formula & symmetry & functional & remark & ΔH$_{mix}$ relative to CaO$_3$ (Aea2) and CaS$_3$ (Aea2) [meV/atom] \\
\hline
Ca2S3O3 & C2 & DFT-HSE06 & doubtful: the cell and its end members may not have kept one structure & -216.1 \\